We ran DFT-LDA on a neutral antimony vacancy in orthorhombic ordered InAs0.5Sb0.5 (Pmc21) (32-atom supercell) (remark: doubtful) and found that its net spin moment of the cell is 0.000 μB and its largest spin moment on one atom is 0.000 μB.

When trigonal RbLiRhF6(11-20) (P312) (film 5.3 angstroms in thickness) is calculated with r2SCAN meta-GGA, the surface energy is 0.72 J/m².